Calculated properties

Within TASK on r2SCAN geometries, InSb (F-43m) with Se on 6.25% of the Sb sites (9.0×10²⁰ cm⁻³) (periodic array of neutral dopants, at the undoped r2SCAN+rVV10 lattice, no spin-orbit coupling) (remark: the same calculation in HSE06 missed its lab check; the Fermi level is uncertain; the sampled k-points may miss some valleys) is found to have an E_F − E_V of 1.425 eV and a blue shift of the absorption edge of 1.119 eV.